First-principles data

- rhombohedral NbSi6C7 (space group R3m, rhombohedral), -1% equibiaxial strain in (0001): PBE D(E) averaged from about 0.4 eV below to about 0.4 eV above EF 0.182 states/eV per atom, E_strained − E_unstrained 3.634 meV/atom, average of the two in-plane principal stresses (tension taken as positive) -5.370 GPa